Computed values

formula; symmetry; system; theory; result
CdSn2Se2Te; C2; -; DFT-PBEsol; "lattice parameter a 7.393 angstrom; lattice constant b 12.48 angstrom; lattice parameter c 4.222 angstrom; density 6.595 g/cm³; average nearest-neighbor distance 2.886 angstrom"
ordered MoS0.25Te1.75; P3m1; under biaxial strain of -1.2% in the (0001) plane; rev-vdW-DF2; "lattice parameter a 3.446 angstrom; lattice parameter c 27.86 angstrom; density 7.588 g/cm³; average nearest-neighbor distance 2.675 angstrom; minimum first-shell distance around Te 2.715 angstrom; longest Te–neighbour distance in the first coordination sphere 2.733 angstrom"